AuAg2Sb (P-6m2) by GGA-PBE -> volume per atom 21 A^3/atom
InGa5P6 (R3) by GGA-PBEsol -> volume per atom 21 A^3/atom
Co3Pd (P-6m2) by PET-OMat-S (machine-learned potential) -> volume per atom 12 A^3/atom
CuGaTi2O6 (R3), -0.8% uniaxial deformation along [1-100] by SevenNet-0 (machine-learned potential) -> volume per atom 11 A^3/atom